Computed values

1. Hf3InTi2, (010)-cut slab, t_film ≈ 13 Å, surface ∥ parent {110}_tet, Zr replacing the outermost Ti: optPBE-vdW density of states within about 0.2 eV of the Fermi level 1.228 states/eV per atom, spin polarisation near the Fermi level 0.94 %, largest spin moment on one atom 0.083 μB
2. BiPd8Pt2 (#12), (1 0 0) face, 20.7 Å slab: DFT (PBEsol) density of states within about 0.2 eV of the Fermi level 1.296 states/eV per atom